Calculated properties

When Ta2CoIrGe2 (Cmm2) is calculated with DFT (r2SCAN), the average distance between Ir and its 8 nearest neighbours is 2.616 Å. We ran DFT (r2SCAN) on Mo2CoIr2Si4 (Imm2) and found that its average distance between Ir and its 8 nearest neighbours is 2.501 Å.